Simulation summary

## Cs2NaTa2As4O12Cl [Fd-3]
DFT-HSE06 results
calculated minimum direct band gap: 4.35 eV
calculated energy gap including spin-orbit interaction: 4.29 eV